Compound, Space group, Case, Method, Remark, Result
wurtzite BeO, P63mc, "vacancy–boron complex (V_Be–B_Be), charge +1, C1 symmetry, local vibrational mode: the only one, mainly a stretch of O-B", HSE06 at r2SCAN's lattice, "its lab check passed, but had no case like this; may lie within the host's longitudinal optical band", ν_harm 1128 cm⁻¹
isolated Mo adatom on Cu(100) under 3% biaxial tensile strain, -, -, RPBE, not checked against measurements, hopping diffusion barrier E_hop along the lowest-barrier direction 0.496 eV; surface exchange barrier 0.417 eV
"GaN(0001), with OH on three in four of the top Ga atoms and H2O on the rest", -, "band of the rock of OH2 bonded to Ga (3 modes per cell), 1.0 nm² cell", r2SCAN+rVV10, not checked against measurements; the slab has an unscreened polarization field, infrared band strength per cell for out-of-plane polarisation 9.9 km/mol
reaction Al(CH3CH(CH2)CH3)3Cl* → Al(CH3CH(CH2)CH3)2Cl* + CH3CH(CH2)CH3* on Al-terminated γ-TiAl(110), -, -, optB88-vdW//rev-vdW-DF2, this method puts whole depositions too far uphill, reaction energy at infinite separation of the adsorbed species -0.15 eV
gaseous SrMe, -, name: methylstrontium, ωB97M-V//ωB97X-D3(BJ), -, proportion of Sr 5s character in the extra electron's orbital in the optimised anion structure 80 %; proportion of C 2p character in the extra electron's orbital in the optimised anion structure 5 %; contribution from outside the free atoms' occupied shells to the extra electron's orbital in the optimised anion 12 %; RMS radius of the excess-electron orbital in the relaxed anion 3.2 Å
free-standing (001) slab of monoclinic (P21/c) HfO2 with 6 cation layers, -, with 1 × (O replaced by NH) on each face per 26 Å² cell, r2SCAN+rVV10, not checked against measurements, average bond length in cation layer 1 from the surface (averaged over both surfaces) 2.074 Å; average bond length in cation layer 2 from the surface (averaged over both surfaces) 2.118 Å; average bond length in cation layer 3 from the surface (averaged over both surfaces) 2.122 Å
porous organosilicate glass (SiCOH) with a CH3:Si ratio of 2:3 (Si27C18O45H54 model), -, "one NH3 molecule, at one cell's lowest site, centred 2.71 Å from the nearest atom of the undisturbed glass, closest contact H to H 2.30 Å, at rest", r2SCAN+rVV10, the glass is a bond-switching model, "highest harmonic vibrational wavenumber of the guest in the rigid glass 3550 cm⁻¹; 2nd highest harmonic vibrational wavenumber of the guest in the rigid glass 3540 cm⁻¹; harmonic wavenumber ν̃ of the 3rd highest guest mode in a rigid glass matrix 3430 cm⁻¹; ω_harm of the guest (4th highest mode, fixed host) 1660 cm⁻¹; ω_harm of the guest (5th highest mode, fixed host) 1640 cm⁻¹; ω_harm of the guest (6th highest mode, fixed host) 1100 cm⁻¹"
amorphous In-Ga mixed oxide with a molar In-to-Ga ratio of 1:1, -, "O atom (bonded to 4 In at 2.15 to 2.48 Å), defect-free, quenched sample 3", r2SCAN with semicore states, such values missed their lab check; a learned potential made the glass, oxygen-17 quadrupolar coupling C_Q 2.91 MHz
"silanol-terminated SiO2 (α-cristobalite, (101) face) with 4.9 single ≡Si–OH sites per nm²", -, "C atom (in C7H12NOZr; bonded to H, 2 C and Zr; one of 5 alike) of the adsorbed product of the step O-Zr(C5H5)(NMe2)2* + H2O → O-Zr(C5H5)(NMe2)(OH)* + HNMe2 (earlier: ZrCp(NMe2)3 binds at O-H and loses NMe2 as HNMe2), coverage 0.61 per nm²", HSE06 ΔSCF on r2SCAN+rVV10 geometries, not checked against measurements; the product may have lower forms, "core-level C 1s binding-energy shift (relative to C bonded to H, 2 C and Zr in gaseous ZrCp(NMe2)3) 0.38 eV"
LiHg3, P63/mmc, r2SCAN structure, PBEsol, -, "ρλ along the a axis at constant λ 14.8 ×10⁻¹⁶ Ω m²; c-axis ρ₀λ figure of merit in the constant-mean-free-path approximation 10.3 ×10⁻¹⁶ Ω m²; resistivity times electron mean free path (same λ for all states, from the directional mean of the conductivity) 12.9 ×10⁻¹⁶ Ω m²"
Ru, P63/mmc, Re substituting for Ru at the I2 intrinsic stacking fault on (0001), RPBE on r2SCAN geometries, not checked against measurements; the reference site may not be converged, segregation energy at the site closest to the fault plane (negative = bound) 0.026 eV; segregation energy at the lowest-energy site near the fault (negative = bound) -0.021 eV
CF on clean RuAl(110), -, "coverage 1.00 per nm², reacted: split into C (on Al and Ru) and F (on Al and Ru), 1 C-F bond opened", vdW-DF2, the same calculation in r2SCAN+rVV10 missed its lab check; other products may be lower, reactive adsorption energy relative to the gas-phase molecule (negative = exothermic) -5.54 eV
"hydrogen-occupied oxygen vacancy (one H) in a-In-Ga-Zn-O, metal atomic ratio In:Ga:Zn = 1:4:1", -, "Fermi level at the conduction band minimum, against ½O2 and ½H2", DD-PBE0, a learned potential made the glass; not checked against measurements, site-to-site standard deviation of the formation energy in charge state +1 0.37 eV
N5Ta3, Cmcm, tungsten in an interstitial position (W_i), r2SCAN with HSE06 band edges, a lower state may be missing; a further charge may be stable, highest stable charge state 6 e; minimum stable charge state 1 e
O interstitial in amorphous In-Ga-O (In:Ga = 1:5), -, "at a site where it rests at charge 0 as a peroxide ion, with O bonded to Ga at 1.97 Å, Ga at 2.01 Å, and O bonded to Ga at 1.95 Å, In at 2.23 Å, Fermi level at the conduction band minimum, against ½O2", DD-PBE0, "a learned potential made the glass; not checked against measurements, and a related check on crystals missed; a single hole may be bound too weakly; one site in one model", E_f (q = -1) -0.15 eV
Ta in place of one Al atom in the top plane of the Al/Co-terminated CoAl(110) surface, -, -, rev-vdW-DF2, -, height h of Ta above the top atoms of the bare surface -0.01 Å; off-center displacement of Ta 0.01 Å; minimum Ta–Co interatomic distance 2.47 Å; minimum Ta–Al interatomic distance 2.88 Å; Bader charge on Ta 0.82 e; maximum displacement of the host atoms 0.09 Å
Ta, Im-3m, "step along [001] on the (110) surface, unreconstructed, one layer high, from the vicinal (750) surface with terraces 13.9 Å wide", PBEsol, such dipoles came out smaller than the few measured ones, step dipole moment per repeat unit (positive when it reduces the work function) 0.455 D
bare (111)-oriented platinum surface, -, "C atom (in C9H9O3Ru; bonded to 3 H and C) of the adsorbed product of the step Ru(dmbd)(CO)3 → C9H9O3Ru* + H* (Ru(dmbd)(CO)3 dissociates at a C-H bond of one of the diene's methyls; dmbd = 2,3-dimethylbutadiene), coverage 0.94 per nm²", RPBE ΔSCF on r2SCAN+rVV10 geometries, not checked against measurements; the program warned about the relaxation's electronic state; the product may have lower forms, "core-level C 1s binding-energy shift (relative to C bonded to 3 H and C in gaseous Ru(dmbd)(CO)3, after adding the adsorbate-free surface's work function) -1.24 eV"
Sn-O scission by HF(aq) in Sn(OH)3-OSn(OH)2CH3 (Sn-oxo resist cluster model), -, "3 further explicit waters, etchant at 1 mol/L, a path on which the metal first binds the new group", PBE0-D3(BJ)/SMD//B3LYP-D4, "this method missed its lab check; includes the metal's uptake of water; the metal may hold too few waters; forms with a further bridge, which can be much lower, were left out", "G_rel of the reactant complex (RC) at 25 °C, with the infinitely separated reactants set to zero -11.7 kJ mol⁻¹; Gibbs free energy of the first transition state (Sn-F bond formation) relative to the separated reactants at 25 °C -0.9 kJ mol⁻¹; ΔG of the first intermediate (bond unbroken, new non-aqua ligand on the metal) vs. separated reactants at 25 °C -51.4 kJ mol⁻¹; G(TS2) − G(separated reactants) for H transfer at 25 °C -29.0 kJ mol⁻¹; free energy of intermediate 2, with the bond unbroken and a new non-aqua ligand on the metal centre, relative to the isolated reactants at 25 °C -59.9 kJ mol⁻¹; ΔG(separated reactants → product complex) at 25 °C -36.2 kJ mol⁻¹"
"amorphous Si3N4, surface groups: 4.3 NH2/nm² + 4.3 NH/nm²", -, "reaction MoF6 → MoF5* + F* at a full inhibitor layer of acetic acid (bound by AcOH + NH2* → C2H3O2* + NH3; 4.3 per nm²), 1.16 nm² cell", r2SCAN+rVV10, not checked against measurements; its edge-sharing tetrahedra may be unusually reactive; one patch of a glass that a learned potential made; the slab has a lower form, "reaction energy with the products still adsorbed, referenced to the separated reactants -1.13 eV"
gaseous AlH3, -, name: aluminium trihydride, B2GP-PLYP-D3(BJ)//ωB97X-D3(BJ), not checked against measurements, E(neutral) − E(anion) with both at the neutral equilibrium geometry 0.09 eV; electron affinity E(optimized neutral) − E(optimized anion) 0.27 eV; first VDE of the corresponding monoanion 0.86 eV
α-AlF3(01-12) with one added AlF3 unit, -, "reaction AlBr2* + F* → AlFBr2(g) at the added Al atom (originally bonded to 5 F), 1.92 nm² cell", RPBE//r2SCAN+rVV10, not checked against measurements; a state may be metastable, etch product desorption energy 1.30 eV
InGaZnO4, P2/m, "Li on Zn's site next to interstitial H, Ga and Zn ordered in rows, charge 0, atom: Li with 1 H at 1.82 Å and 5 O at 1.89 to 2.19 Å, part of the defect", PBEsol ΔSCF on r2SCAN geometries, "such values missed their lab check, which had only other elements", Li 1s BE shift referenced to the lithium-on-zinc defect with charge -1 0.72 eV
the reaction CCH2CH2CCCHCHC* → CCH2CH2C* + CCHCHC* on Ir(111), -, -, rev-vdW-DF2, not checked against measurements, reaction energy at infinite separation of the adsorbed species -0.35 eV
attack of HF on Si(OH)3-OAl(OH)2(H2O) (a cluster representing aluminum silicate) that breaks the Si–O bond in water, -, "3 further explicit waters, etchant at 1 mol/L, associative path", ωB97M-V/C-PCM//B3LYP-D4, "this method missed its lab check; the metal has fewer neighbors than in many solids, so may react far more easily than its film; the metal may hold too few waters; forms with a further bridge, which can be much lower, were left out", largest free energy barrier at 25 °C measured from the reactants or any preceding minimum 69.7 kJ mol⁻¹; common logarithm of the transition-state theory (TST) rate per bond per second in 1 molar etchant at 25 °C 0.6
the gas-phase reaction CrO3 → CrO2 + O, -, -, PBE0-D3(BJ), -, "reactant Cr-O distance to the leaving group 1.563 Å; summed Wiberg-Mayer bond order to the departing ligand 1.75; relaxed force constant of the breaking bond 832 N/m; sum of Bader atomic charges over the leaving ligand in the reactant -0.71 e; bond snapping energy (electronic, unrelaxed fragments) 406 kJ mol⁻¹"
bare monoclinic ZrO2(-111), -, "etch step CH2F2(g) → CH2F (on 1 O) + F (on 1 Zr) (CH2F2 breaking its C-F bond), 1.33 nm² cell", rev-vdW-DF2//r2SCAN+rVV10, not checked against measurements, reactant adsorption energy (negative if bound) -0.67 eV; reaction energy from separated reactants to product -1.95 eV
"Ce:ZrO2 in the antipolar Pbca phase, 18.8 cation% Ce", -, "stress-free, one quasi-random Zr26Ce6O64 cell", HSE06 on r2SCAN+rVV10 geometries, not checked against measurements, "highest occupied level relative to that of the polar Pca2_1 phase, aligned at the anions -0.09 eV; conduction band minimum relative to that of the polar Pca21 phase (aligned at the anions) 0.01 eV"
additional Cl atom in a-WSi2, -, mean over cells, r2SCAN on a learned potential's geometries, "a learned potential made the glass; too high, as those sites weren't relaxed in DFT", median energy of its other sites above the most stable 3.00 eV
alpha-TeO2, P41212, "Sn on Te's site, with the pure elements as reservoirs", rev-vdW-DF2 with HSE06 band edges, not checked against measurements, ΔHf (EF = E_VBM + Eg/2) -0.50 eV; favored charge state for the Fermi level at the gap center 0.00 e
monoclinic HfO2(001) slab supported on non-crystalline SiO2, -, O atom (bonded to 1 Si at 1.59 Å and 1 Hf at 2.01 Å with an angle of 146°; 1.3 Å into the amorphous SiO2 from the interface) in a stack, HSE06 ΔSCF, atoms' shifts narrowly missed their lab check; one small model of the interface; includes this model's interface dipole, O 1s core-electron binding energy (CEBE) minus its mean inside the monoclinic HfO2 -0.07 eV
lone Mo atom on a substrate-free pristine 1T-HfS2 single layer, -, -, rev-vdW-DF2 on r2SCAN+rVV10 geometries, the same calculation in r2SCAN+rVV10 missed its lab check; may not be converged, "binding energy at the most stable site, relative to the free atom (positive = bound) 4.15 eV; energy at the top of the pass-through barrier, relative to the atom far from the sheet -1.62 eV"